Formula	System	Functional	Remark	C_Q(¹⁷O) [MHz]
amorphous ternary oxide containing gallium and zinc in a mole ratio of 1 to 1	O atom (bonded to 1 Ga and 2 Zn; 2.90 Å from the defect) at an O vacancy (charge 0; the missing O was bonded to 1 Ga and 2 Zn; nearest metals Ga at 1.5 Å, Zn at 1.8 Å, Zn at 2.1 Å, Ga at 2.8 Å and Ga at 3.3 Å)	HSE06 on r2SCAN geometries	such values missed their lab check; a learned potential made the glass; the sign means little, as η is near 1	5.39